- B2 MgY [Pm$\bar{3}$m, No. 221]: GGA-PBEsol density of states within about 0.2 eV of the Fermi level 1.248 states/eV per atom, mean Fermi velocity 2.874 10⁵ m/s
- NaMnBi [P4/nmm], +1.5% biaxial strain in the (110) plane, other dimensions held: GGA-PBE (remark: doubtful: the result may have an error that comes from the set-up or the analysis) mean electron effective mass 1.26 m_e